DFT results

Within r²SCAN, Ge replacing Si near the interface of an amorphous SiO$_2$ layer on amorphous InGaZnO$_4$ (distance to interface 2 = 2.4 Å, in a-SiO$_2$, O coordination number 4) (remark: one site in one model; shallow levels aren't counted) is found to have a stable charge across the gap of amorphous InGaZnO4 of 0.00 e.